DFT results

formula, theory, log₁₀ of the hole density in cm⁻³, acceptor level E_A [eV], common logarithm of the solubility per cubic centimeter, supersaturation expressed as a chemical potential difference [eV]
"SiC (polytype 4H, dopant Al, dopant concentration 10^20.28/cm³, growth temp. 2200 °C, anion share 1)", r2SCAN, 20.01, 0.160, 20.65, -0.385